DFT results

| crystal | space group | system | functional | remark | electron band mass [m_0] | observed |
|---|---|---|---|---|---|---|
| ordered In0.75Ga0.25Se | #156 | uniaxial [11-20] strain of -2% | LDA | - | 0.06 | - |
| Ti2SrPbO6 | #123 | P = 5 GPa | WC | doubtful | 0.60 | - |
| α-Si3N4 | #159 | biaxial ε_∥ = +1.5%, (0001) plane | GFN1-xTB (tight binding) | - | 0.84 | Si3N4 (amorphous): electron mass 0.5 m_e (film, approximate value) |
| ZrSiC2 | #156 | biaxial ε_∥ = +1.6%, (0001) plane | r2SCAN | - | 0.78 | - |
| YGaN2 | #8 | - | PBE | - | 0.29 | - |
| HgIn2S4 | P-42m | - | r2SCAN | - | 0.18 | - |
| SnTi2BaO6 | #225 | - | PBE+U | doubtful | 0.72 | - |
| TiBi2PbO6 | #146 | - | LDA | doubtful | 0.90 | - |
| TiMgO3 | #12 | - | r2SCAN | doubtful | 1.57 | - |
| Zn5MgO6 | #156 | uniaxial [1-100] strain of -3% | PBEsol | - | 0.17 | - |
| ordered Ba0.5Sr0.5TiO3 | #6 | - | PBE | - | 0.77 | - |
| Zn2SSe | P3m1 | +0.5% biaxial strain in the (0001) plane | PBE+U | - | 0.15 | - |
| Cd3STe2 | Cm | +2.4% biaxial strain in the (001) plane | PBE | doubtful: the gap is so narrow that the bands may be inverted | 0.05 | - |
| Al2PbS4 | #66 | biaxial ε_∥ = +2%, (001) plane | LDA | - | 0.52 | - |
| 4H-SiC | #186 | uniaxial [1-100] strain of +2.4% | PBEsol | doubtful: the result may have an error that comes from the set-up or the analysis | 0.34 | unstrained SiC (4H, P63mc): electron mass 0.36 m_e (300 K) |
| Nb2O5 | #11 | uniaxial [100] strain of +1.2% | optB88-vdW | doubtful | 1.00 | Nb2O5 (α): electron mass 4 m_e (oxygen-deficient, n-type, Seebeck effect) |
| InGaAlN3 | P3m1 | - | PBE | - | 0.14 | - |
| YGaIn2N4 | #6 | P = 1.5 GPa | GLLB-SC | - | 0.16 | - |
| YSc2In2N5 | P-1 | - | PBE | - | 0.45 | - |
| AlGa5P2As4 | #146 | - | PBEsol+D3 | - | 0.11 | - |
| ZnPbS2 | #166 | - | PBE+SOC | doubtful: the gap is so narrow that the bands may be inverted | 0.23 | - |
| Ga3AlP3As | Cm | +3% uniaxial strain along [010] | r2SCAN+rVV10 | - | 0.40 | - |
| SnCdO2 | #99 | - | rev-vdW-DF2 | - | 0.38 | - |
| Sb2Te3 | #62 | - | PBE+D3(BJ) | - | 0.20 | - |